InN in F-43m (-3% biaxial strain in the (001) plane, other dimensions held) was studied in PET-OMat-S (machine-learned potential), where its softest optical mode frequency at q = 0 (negative if unstable) equals 472.2 cm-1.

Within PBEsol, WC-type MoN in P-6m2 (+1% uniaxial strain along [1-100]) is found to have a softest optical mode frequency at q = 0 (negative if unstable) of 495.0 cm-1.